Simulation summary

We ran r2SCAN+rVV10 on a shorted capacitor of polar (Pca21) ZrO2 (001) between Mo(110) electrodes (8 cation planes thick, bcc Mo strained to fit the film, abrupt single-domain model, polarization counted from cubic fluorite, with 1/2 O removed for each outermost cation at its top interface, polarized toward the top interface) (remark: not checked against measurements; includes any change in the interface's reconstruction) and found that its energy of the oxygen-poor interface relative to the stoichiometric one (uncorrected, chemical potential set by O2 at 0 K) is 4.66 eV per O removed.